First-principles data

Crystal & Space group & Theory & Remark & ΔE$_{f}$ [eV per atom] \\
\hline
Ti2N2O & I4/mmm & SevenNet-l3i5 (machine-learned potential) & - & -1.96 \\
trigonal IrCu$_{3}$Ag$_{2}$ & P$\bar{3}$m1 & MACE-MPA-0 (machine-learned potential) & - & 0.14 \\
tetragonal TiPd$_{2}$Zn$_{3}$ & P4mm & DFT (PBEsol) & - & -0.42 \\
CdHg2S2Se & R3m & hybrid DFT (HSE06) & - & -0.39 \\
tetragonal LaMnGa & P4/nmm & WC & not the ground state; doubtful: it includes the strain energy of another functional's geometry & -0.23 \\
tetragonal Hf$_{2}$Ga & I4/mcm & MACE-MPA-0 (machine-learned potential) & - & -0.42 \\
tetragonal LaScCuSi$_{2}$ & I$\bar{4}$m2 & DFT (LDA) & doubtful: it includes the strain energy of another functional's geometry & -0.62 \\
hexagonal MoNiGe & P$\bar{6}$m2 & DFT (r2SCAN) & - & -0.04 \\